First-principles data

## Ge/Ti co-substituted Pca2₁ ZrO2 (Ge on 6.25% of cation sites, Ti on 6.25% of cation sites), σ = 0, single SQS configuration, Zr28Ge2Ti2O64
r²SCAN+rVV10 results
remark: not checked against measurements; the polar phase is strongly distorted; uncertain, as one strain is very soft
isotropic aggregate bulk modulus, (K_V + K_R)/2: 180 GPa
Hill-averaged shear modulus: 72 GPa